{"formula": "Hf2FeIr3 intermetallic", "sg": "Cmmm, no. 65", "case": "+1.5% strain along the [001] axis, no transverse cell relaxation", "xc": "HSE06", "net magnetization [μ_B/atom]": 0.49}
{"formula": "Pd6NiAg intermetallic", "sg": "P4/mmm, no. 123", "case": "uniaxial strain ε = +1% along [001]", "xc": "WC", "remark": "doubtful", "net magnetization [μ_B/atom]": 0.17}